Simulation summary

Formula, Symmetry, Case, Functional, Result
hexagonal La2O2S, -, -, r²SCAN+rVV10, magnetic moment 0.00 Bohr magnetons per atom
orthorhombic TaFeGe, Pnma, (013) slab, r²SCAN, γ_surf 2.06 J/m²
Li5Cu2Ni3O10, P-1, -, r²SCAN, magnetic moment 0.00 Bohr magnetons per atom
orthorhombic ErYAl2O6, Pmc21, -, Boltzmann equation in the hybrid HSE06, "proportion of lattice thermal conductivity due to interband phonon tunnelling at 300 K (Boltzmann transport, HSE06) 6.69 %; ratio of κL along the most conductive direction to that along the least conductive at 300 K (Boltzmann transport, HSE06) 1.15; phonon thermal conductivity κph in the direction where it is lowest, from the Boltzmann equation with HSE06 at 300 K 8.14 W m⁻¹ K⁻¹; mean frequency-normalised phonon linewidth at 300 K from HSE06 Boltzmann transport 1.58 %; HSE06 lattice thermal conductivity κ_lat at 300 K, averaged over x, y and z 8.9 W m⁻¹ K⁻¹"